{"formula": "Hf2PdSi2", "sg": "#71", "xc": "r2SCAN+SOC", "remark": "doubtful: it includes the strain energy of another functional's geometry", "ΔEf [eV per atom]": -0.88}
{"formula": "W2Fe3Si (10-10) surface", "sg": "#194", "case": "film thickness 12.2 Å", "xc": "DFT (PBEsol)", "calculated band gap [eV]": 0.00}
{"formula": "Al3AsSb2", "sg": "P63mc", "case": "neutral Al vacancy (next to 3 As and 1 Sb), 48-atom cell, from the pure elements", "xc": "MACE-MPA-0 (machine-learned potential)", "formation energy [eV]": 2.29}
{"formula": "TaIrCuNi3", "sg": "#160", "xc": "SevenNet-l3i5 (machine-learned potential)", "GH [GPa]": 62.68, "Young's modulus E in the Hill approximation [GPa]": 170.4, "Γ-point frequency of the computational cell's topmost phonon branch [1/cm]": 416.2, "excess enthalpy over a mechanical mixture of F-43m TaIrCu4 and F-43m TaIrNi4 [meV per atom]": -6.980, "νH": 0.360, "longitudinal wave velocity of the polycrystalline aggregate [km s⁻¹]": 4.564}
{"formula": "TiBi4 (101) surface", "sg": "#124", "case": "film thickness 8.9 Å", "xc": "HSE06 hybrid DFT", "vacuum work function [eV]": 4.21}
{"formula": "TaMoS4", "sg": "#51", "case": "two-dimensional structure, 3 layers thick", "xc": "rVV10", "calculated band gap [eV]": 0.00}
{"formula": "YMn2Si2", "sg": "I4/mmm", "case": "(100) surface, 7.7 Å film", "xc": "HSE06 hybrid DFT", "remark": "doubtful: it includes the strain energy of another functional's geometry", "surface energy [J/m²]": 1.71}
{"formula": "In3Ga3SSe5", "case": "Ge dopant on a Ga site (next to 1 In, 2 S and 1 Se) in a sheet, 1/9 substitution", "xc": "BEEF-vdW", "remark": "doubtful: it includes the strain energy of another functional's geometry", "ΔE_sub [eV]": 1.38}
{"formula": "Ti3Se (110) surface", "sg": "#82", "case": "film thickness 14.2 Å", "xc": "r2SCAN meta-GGA", "surface energy [J/m²]": 1.56}
{"formula": "cotunnite hafnium dioxide", "xc": "DFT (PBEsol)", "strong-absorption onset (α = 10 μm⁻¹) [eV]": 5.133, "reflectivity R(λ = 589 nm) [%]": 18.03, "n at 589 nm": 2.476, "imaginary part of the refractive index at 589 nm": 0.000, "n at 193 nm": 3.270, "imaginary part of the refractive index at 193 nm": 1.025, "expt.": "HfO2 (phase not stated): refractive index = 1.95 (infrared)"}
{"formula": "TaIr2Cu", "sg": "#123", "case": "Hf dopant on a Ta site, 1/8 substitution", "xc": "r2SCAN+SOC", "average DOS within approximately ±0.4 eV of the Fermi level [states/eV per atom]": 0.281}
{"formula": "CuCoSnSe4", "sg": "Imma", "xc": "r2SCAN meta-GGA", "volume [A^3/atom]": 20.9}
{"formula": "AgS2", "sg": "P2/c", "case": "neutral O interstitial, 24-atom cell, S-rich", "xc": "r2SCAN meta-GGA", "formation energy [eV]": -0.80}
{"formula": "Nb2Mo2O11", "sg": "#166", "xc": "rVV10", "frequency of the lowest Γ-point optical mode (negative values denote imaginary frequencies) [1/cm]": -27.94}
{"formula": "AcZnAsO (101) surface", "sg": "#129", "case": "film thickness 3.8 Å", "xc": "DFT (PBEsol)", "CBM depth below vacuum [eV]": 2.31}
{"formula": "SrPt2CuGa (100) surface", "sg": "#119", "case": "film thickness 8.3 Å", "xc": "DFT (PBEsol)", "vacuum work function [eV]": 3.73}
{"formula": "ScSbSe (110) surface", "sg": "#129", "case": "film thickness 8.0 Å", "xc": "SCAN+rVV10", "vacuum work function [eV]": 3.96}
{"formula": "V4Pt5Au (110) surface", "sg": "#123", "case": "film thickness 7.6 Å", "xc": "PET-OMAD-S (machine-learned potential)", "surface energy [J/m²]": 2.59}
{"formula": "CoCu6Al", "sg": "#166", "xc": "DFT (PBEsol)", "volume [A^3/atom]": 11.6}
{"formula": "In2PSb", "sg": "#2", "xc": "r2SCAN meta-GGA", "average DOS within approximately ±0.4 eV of the Fermi level [states/eV per atom]": 0.285}
{"formula": "Ta5Mn4Rh", "sg": "P4/mmm", "case": "(110) surface, 8.5 Å film", "xc": "HSE06 hybrid DFT", "remark": "doubtful: it includes the strain energy of another functional's geometry", "surface energy [J/m²]": 3.12}
{"formula": "Li2BaMnV2O8", "sg": "#147", "case": "neutral vanadium antisite on the Li site, relative to the pure elements, supercell of 42 atoms", "xc": "vdW-DF2", "remark": "doubtful: it includes the strain energy of another functional's geometry", "formation energy [eV]": 2.74}
{"formula": "Sn3Ge2Se10", "sg": "C2/m", "case": "sheet, 1 layer", "xc": "r2SCAN+D3(BJ)", "ΔEf [eV per atom]": -0.25}
{"formula": "SrBiAs", "sg": "#63", "case": "neutral Bi vacancy defect, relative to the pure elements, supercell of 30 atoms", "xc": "r2SCAN meta-GGA", "remark": "doubtful: the cells may differ in a second way, such as a distortion that only some of them made, so their differences needn't come from the stated change", "formation energy [eV]": 0.61}
{"formula": "molybdenum diarsenide", "sg": "#36", "xc": "TM", "average DOS within approximately ±0.4 eV of the Fermi level [states/eV per atom]": 0.258}
{"formula": "SnGeS3", "sg": "#14", "case": "two-dimensional structure, 1-layer slab", "xc": "DFT-LDA", "direction-averaged hole mass mh (harmonic mean) [mₑ]": 1.419}
{"formula": "BaH4O2Br2 (001) surface", "sg": "#15", "case": "film thickness 3.8 Å", "xc": "HSE06 hybrid DFT", "calculated band gap [eV]": 5.38}
{"formula": "Fr3IrF6", "sg": "#225", "case": "neutral Ir vacancy defect, relative to the pure elements, supercell of 40 atoms", "xc": "r2SCAN meta-GGA", "remark": "doubtful", "formation energy [eV]": 3.93}
{"formula": "Ga2AlBAs4", "sg": "Cm", "xc": "HSE06 hybrid DFT", "calculated band gap [eV]": 1.18}
{"formula": "SrFe2ZrO6", "sg": "Pmn21", "case": "(010) surface, 11.0 Å film", "xc": "HSE06 hybrid DFT", "remark": "not the ground state; doubtful: the cells may be in different spin or electronic states, so their differences needn't come from the stated change", "CBM depth below vacuum [eV]": 2.92}
{"formula": "HfNi2As2", "sg": "P-3m1", "xc": "AM05", "average DOS within approximately ±0.4 eV of the Fermi level [states/eV per atom]": 0.623}
{"formula": "K2Na2Ag2SbBi", "sg": "#6", "xc": "SevenNet-l3i5 (machine-learned potential)", "GH [GPa]": 5.56, "Young's modulus E in the Hill approximation [GPa]": 15.06, "Γ-point frequency of the computational cell's topmost phonon branch [1/cm]": 183.4, "excess enthalpy over a mechanical mixture of Amm2 Na4Ag2SbBi and Amm2 K4Ag2SbBi [meV per atom]": 25.17, "νH": 0.356, "longitudinal wave velocity of the polycrystalline aggregate [km s⁻¹]": 2.386}